Calculated properties

| crystal | system | method | remark | electronic free energy relative to AbA BcB stacking with 3×10¹³ electrons per cm² [meV per unit cell] |
|---|---|---|---|---|
| a parallel bilayer of MoSe2 on WSe2 midway between AbA BcB and AbA CaC stacking | sites lettered from the bottom, anions in capitals, strained to a common lattice, doped by two symmetric gates, carriers at 300 K, atoms held fixed | DFT-LDA | not checked against measurements | 19.74 |